{"formula": "thermal ALD of Mo on Mo(111) from MoCp(CO)2(NO), then O2, then H2", "case": "doses: 10 Pa for 2 s then 100 Pa for 10 s then 100 Pa for 10 s, with 5 s purges", "xc": "a mean-field microkinetic model on RPBE//rev-vdW-DF2 (worse than guessing on published processes)", "remark": "this model missed its lab check; the precursor already loosens a ligand as it lands; the model has no sink for the precursor's carbon, so any that stays limits growth; saturation is unsure, as dense layers rebuild the surface; self-limited growth", "net Mo GPC at 400 °C [atoms/nm²]": 0.37}
{"formula": "thermal ALD of MoSi2 on Si-terminated hexagonal MoSi2(10-11) from MoH2Cp2, then SiH4", "case": "doses: 10 Pa for 2 s then 100 Pa for 10 s, with 5 s purges", "xc": "a mean-field microkinetic model on rev-vdW-DF2 (worse than guessing on published processes)", "remark": "this model missed its lab check; growth from the precursor alone may be false; the model has no sink for the precursor's carbon, so any that stays limits growth; saturation is unsure, as dense layers rebuild the surface; no growth of MoSi2; that may be false, as this functional puts deposition too far uphill", "net Mo GPC at 100 °C [atoms/nm²]": 0.00, "net Si GPC at 100 °C [atoms/nm²]": 0.00}